gas-phase reaction ZnH(NiPr2) → ZnH + NiPr2; a collision-limit estimate on PBE0-D3(BJ) (remark: not checked against measurements); upper bound on log10(k∞/s⁻¹) at 200 °C -13.3; upper bound on log10(k∞/s⁻¹) at 300 °C -7.8; upper bound on log10(k∞/s⁻¹) at 400 °C -4.0